Simulation summary

## GaAuCl4 (C2/m), at 0.5 GPa
PBE+D3(BJ) results
conduction-band effective mass: 0.41 m_e

## Cd7Se2Te5 (R3m)
PBE results
remark: doubtful: the gap is so narrow that the bands may be inverted
conduction-band effective mass: 0.04 m_e

## cubic perovskite AlYO3
LDA (VWN) results
conduction-band effective mass: 0.45 m_e

## CdPbTe2 (R3m)
PBE+D3(BJ) results
conduction-band effective mass: 0.35 m_e

## SnHf2GeO8 (Cmmm)
PBEsol results
conduction-band effective mass: 0.34 m_e

## AlScO3 (R32)
PBE results
conduction-band effective mass: 1.89 m_e

## GeSiO4 (Cc), +1% biaxial strain in the (100) plane
r²SCAN results
conduction-band effective mass: 0.52 m_e

## CsHSO4 (P2_1/c), -0.5% biaxial strain in the (100) plane
PBE+D3(BJ) results
conduction-band effective mass: 0.48 m_e

## Mg2SiGeO6 (R3)
PBEsol results
conduction-band effective mass: 0.39 m_e

## Mo4S4SeTe3 (Cm), -1.6% biaxial strain in the (100) plane
GLLB-SC results
conduction-band effective mass: 0.65 m_e

## Zn4SSe2Te (P3m1)
GLLB-SC results
conduction-band effective mass: 0.14 m_e

## cassiterite (SnO2), -1% uniaxial strain along [100]
PBEsol results
conduction-band effective mass: 0.18 m_e
lab value: unstrained SnO2 (rutile, P42/mnm): electron mass = 0.24 m_e

## ferroelectric orthorhombic HfO2, +3% biaxial strain in the (001) plane, other dimensions held
PBEsol results
conduction-band effective mass: 1.83 m_e

## Au8O3S (P-42m), -0.8% biaxial strain in the (001) plane
LDA results
conduction-band effective mass: 0.61 m_e

## NbTaO5 (Pmc2_1), -2.25% biaxial strain in the (001) plane
PBEsol results
conduction-band effective mass: 0.71 m_e

## ScIn5N6 (P31m)
LDA results
conduction-band effective mass: 0.14 m_e

## Ga2PAs (Pmn2_1)
LDA+SOC results
conduction-band effective mass: 0.06 m_e

## TiHfSn2O6 (Amm2)
PW91 results
conduction-band effective mass: 1.09 m_e

## Ga2InAlS6 (R3), -1.5% uniaxial strain along [11-20]
LDA results
conduction-band effective mass: 0.12 m_e

## ZrGeO4 (P-4m2)
PBE results
conduction-band effective mass: 0.26 m_e

## AlInAs2 (P3m1), +2.4% uniaxial strain along [0001]
PBEsol results
remark: doubtful: the gap is so narrow that the bands may be inverted
conduction-band effective mass: 0.03 m_e

## CaZnPt3O8 (R3m)
PBEsol results
conduction-band effective mass: 1.24 m_e

## MoWO6 (P4/mmm)
PBE results
remark: doubtful: the gap is so narrow that the bands may be inverted
conduction-band effective mass: 0.22 m_e

## TiZrHf2O8 (I-42m), +1% uniaxial strain along [110]
r²SCAN results
remark: doubtful
conduction-band effective mass: 2.62 m_e